Calculated properties

low-density a-InGaZnO4 (ρ = 5.24 g/cm³), Ga atom (bonded to 4 O; 3.09 Å from the defect) at interstitial H (charge +1; as a hydroxyl; nearest metals Ga at 2.4 Å, Zn at 2.7 Å, Zn at 2.9 Å, Zn at 2.9 Å and Ga at 3.1 Å)
functional: r2SCAN meta-GGA
remark: such values missed their lab check; a learned potential made the glass
⁷¹Ga NMR quadrupolar coupling parameter C_Q: -18.5 MHz
electric field gradient asymmetry parameter: 0.31